At the optB88-vdW level, Sr incorporated on the Ba sublattice in Ba-Pd-Cu-Al compound Ba2PdCuAl6 (R-3m) (1 in 8) shows a density of states within about 0.4 eV of the Fermi energy of 0.302 states/eV per atom.
At the MS-B86bl level, Re substituting for Sc in rock-salt ScSe (Fm-3m) (12.5% Re) shows a density of states within about 0.4 eV of the Fermi energy of 0.445 states/eV per atom.